First-principles data

Q: What does PBEsol give for the (110) surface of ZnBr2 in I-42d (8.2 Å film)?
A: The E_vac − E_VBM is 7.07 eV.

Task: estimate the HISS result for the (100) surface of CdHg2Zn2Se5 in Imm2 (8.3 Å film).
Answer: E_vac − E_VBM 6.18 eV

Q: What does PBEsol give for the (100) tetragonal GeSc₂Te₄ surface in I-4m2, #119 (slab thickness = 5.9 Å)?
A: The E_vac − E_VBM is 4.94 eV.

Q: What does N12 give for the (100) rutile PbO₂ surface (slab thickness = 12.5 Å)?
A: The E_vac − E_VBM is 7.59 eV.

Q: What does N12-SX give for the (100) surface of Al2BAs3 in I-4m2 (7.5 Å film)?
A: The E_vac − E_VBM is 5.08 eV.

Task: estimate the PBEsol+D3(BJ) result for the (11-20) surface of GaBAs2 in P3m1 (14.6 Å film).
Answer: E_vac − E_VBM 4.26 eV

Task: estimate the PBEsol result for the (100) tetragonal ordered CdS₀.₈Se₀.₂ surface in I-4, #82 (slab thickness = 18.6 Å).
Answer: E_vac − E_VBM 5.84 eV

Q: What does PBEsol give for the (100) triclinic ScSeS surface in P-1, #2 (slab thickness = 7.4 Å)?
A: The E_vac − E_VBM is 4.51 eV.

Q: What does rVV10 give for an isolated sheet of monoclinic Hf₂Ti₂SnS₁₀ in C2/m, #12 (2 layers thick)?
A: The E_vac − E_VBM is 6.46 eV.

Task: estimate the HSE06 result for a slab model of the (101) surface of Sr₂Sb₂Te (about 12 Å thick, orientation given in the ordered crystal's axes, with bismuth in place of the outermost antimony).
Answer: E_vac − E_VBM 2.75 eV

Q: What does HSE06 give for the (11-20) rhombohedral CdAlSbS surface in R3m, #160 (slab thickness = 4.3 Å)?
A: The E_vac − E_VBM is 5.94 eV.

Task: estimate the LDA result for an isolated sheet of monoclinic ZrTi₂Sn₂S₁₀ in C2/m, #12 (1-layer slab).
Answer: E_vac − E_VBM 6.55 eV

Task: estimate the r2SCAN result for the (001) triclinic ZnTiO₃ surface in P-1, #2 (slab thickness = 10.0 Å).
Answer: E_vac − E_VBM 7.63 eV

Q: What does HSE06 give for the (010) monoclinic Rb₂In₂As₂O surface in C2/m, #12 (slab thickness = 4.3 Å)?
A: The E_vac − E_VBM is 2.95 eV.

Task: estimate the r²SCAN+D4 result for the (11-20) rhombohedral ordered Cd₀.₂Hg₀.₂Zn₀.₆Te surface in R3m, #160 (slab thickness = 4.4 Å).
Answer: E_vac − E_VBM 5.53 eV

Task: estimate the HSE06 result for the (100) tetragonal BaLaFeO₄ surface in I4mm, #107 (slab thickness = 7.5 Å).
Answer: E_vac − E_VBM 4.30 eV

Q: What does LDA give for the (11-20) trigonal Pb₂SnS₂Se surface in P-3m1, #164 (slab thickness = 8.4 Å)?
A: The E_vac − E_VBM is 4.69 eV.

Task: estimate the HISS+SOC result for the (010) orthorhombic In₂SnTeO₈ surface in Cmmm, #65 (slab thickness = 10.5 Å).
Answer: E_vac − E_VBM 9.24 eV

Task: estimate the r²SCAN+rVV10 result for the (010) monoclinic La₂NiRuO₆ surface in P2₁/c, #14 (slab thickness = 5.6 Å).
Answer: E_vac − E_VBM 4.52 eV

Task: estimate the PBEsol result for the (11-20) surface of Fr2HCl in R-3m (14.2 Å film).
Answer: E_vac − E_VBM 3.45 eV

Q: What does optB86b-vdW give for the (010) orthorhombic SrSiO₃ surface in Pna2₁, #33 (slab thickness = 5.6 Å)?
A: The E_vac − E_VBM is 5.35 eV.

Q: What does r2SCAN give for the (001) tetragonal SrCo₄Ge₆ surface in I-42m, #121 (slab thickness = 8.5 Å)?
A: The E_vac − E_VBM is 4.32 eV.

Q: What does r²SCAN+rVV10 give for the (10-10) rhombohedral ordered PbS₀.₅Se₀.₂₅Te₀.₂₅ surface in R-3m, #166 (slab thickness = 6.2 Å)?
A: The E_vac − E_VBM is 4.72 eV.

Q: What does r2SCAN give for the (001) tetragonal ordered SrSe₀.₈Te₀.₂ surface in I4/m, #87 (slab thickness = 12.6 Å)?
A: The E_vac − E_VBM is 4.74 eV.